Calculated properties

Compound  Space group  System  Theory  Remark  Result
tetragonal rutile stannic oxide  -  Ca-on-Sn substitution, charge -2, no free-carrier scattering, 1e20 defects/cm³  PBEsol (partly with r²SCAN force constants) + T-matrix and Boltzmann transport  the same calculation in r2SCAN missed its lab check on dopants that give free carriers; the defect's scattering is probably a little low  average phonon-defect scattering rate at 1.5 THz 0.99 ns⁻¹; average phonon-defect scattering rate at 2 THz 2.9 ns⁻¹; average phonon-defect scattering rate at 3 THz 43 ns⁻¹; average phonon-defect scattering rate at 4 THz 60 ns⁻¹; average phonon-defect scattering rate at 6 THz 120 ns⁻¹; average phonon-defect scattering rate at 8 THz 83 ns⁻¹
BH2* → BH* + H* on Ru(10-11)  -  -  r²SCAN+rVV10//rev-vdW-DF2  not checked against measurements  ΔE_rxn (species adsorbed separately) -0.45 eV
low-density a-InGaZnO4 (ρ = 5.24 g/cm³)  -  In atom (bonded to 5 O at 2.09 to 2.35 Å), defect-free, quenched sample 7  r²SCAN with semicore states  such values missed their lab check, which had only other elements; a learned potential made the glass; the sign means little, as η is near 1  indium-115 quadrupolar coupling C_Q 249 MHz
Q³ α-cristobalite SiO2(101) surface (4.9 SiOH nm⁻²)  -  band of the O-H stretch of weakly hydrogen-bonded OH bonded to Si (one mode per cell) at the reacting site after the step Mo(CO)6 → Mo(CO)5* + CO, 1.6 nm² cell  DFT-PBEsol  not checked against measurements; the product may have lower forms  IR intensity per cell with the field normal to the surface 42 km/mol
gaseous YCl3(PH3)  -  name: trichloro(phosphine)yttrium  PBE0-D3(BJ)//ωB97X-D3(BJ)  not checked against measurements  IE_v 10.43 eV; ionization energy (adiabatic) 9.49 eV; electron affinity (vertical) 0.41 eV; adiabatic electron affinity 1.01 eV; negative-ion vertical detachment energy 1.44 eV
oxygen interstitial (O_i) in a-In-Ga-Zn-O with In:Ga:Zn = 2:3:1  -  at a site where it rests at charge 0 as a peroxide ion, with O bonded to Ga at 1.94 Å, In at 2.25 Å, Ga at 2.29 Å, and O bonded to In at 2.21 Å, In at 2.35 Å, Fermi level at the conduction band minimum, against ½O2  DD-PBE0  a learned potential made the glass; not checked against measurements, and a related check on crystals missed; one site in one model  energy of formation for charge state 0 1.15 eV; energy of formation for charge state -2 -1.79 eV
aqueous SiF3-OB(OH)3⁻  -  before any attack on the bond shown by the dash  B3LYP-D4/C-PCM  continuum solvation is poor at so high a charge  r(Si–O_leaving) 1.568 Å
β-Ga2O3  C2/m  interstitial Fe  DD-RSH-CAM  a lower state may be missing; less sure for a partly filled d or f shell; an unsure finite-size correction; the carriers may be the host's own; a charge may not be stable; the host's gap may be too wide; this method missed its lab check  (5+/4+) level relative to the valence band maximum 0.59 eV; (5+/4+) level's depth below the conduction band minimum 5.16 eV
polar orthorhombic HfO2 (space group Pca2₁)  -  (011) film at +3% biaxial strain, single domain, axis 1 the long one and 3 along the polarization as counted from fluorite  r²SCAN+rVV10  not checked against measurements  stiffness matrix element C44 91 GPa; stiffness matrix element C55 59 GPa; stiffness matrix element C66 114 GPa
SiHMe3 adsorbed on Mo(110), with half a layer of O in threefold hollows (2×1)  -  coverage 0.89 per nm², reacted: split into SiC3H9 (on O) and H (on Mo), 1 Si-H bond opened  vdW-DF2  not checked against measurements; other products may be lower  energy change on reactive adsorption of the gas-phase molecule (negative if exothermic) -1.27 eV
wurtzite Al0.67Sc0.33N with La on 4.17% of the cation sites  -  stress-free, one quasi-random Al30Sc16La2N48 cell, uniform polarization reversal through the layered hexagonal structure  DFT (r2SCAN)  the same calculation in r2SCAN+rVV10 missed its lab check; real films switch at far lower fields  intrinsic coercive field from max. dE/dP along the path, forward switching 16.0 MV/cm; intrinsic coercive field for backward switching, from the steepest slope of the energy path 17.6 MV/cm
the gas-phase reaction ZrEt(NMe2)3 → Zr(NMe2)3 + Et  -  -  ωB97M-V//PBE0-D3(BJ)  not checked against measurements  bond strength as the dissociation enthalpy at T = 298 K 288.3 kJ/mol; ΔGr at 298 K and 1 bar 235 kJ/mol; ΔGr at 500 K and 1 bar 198 kJ/mol; ΔGr at 700 K and 1 bar 161 kJ/mol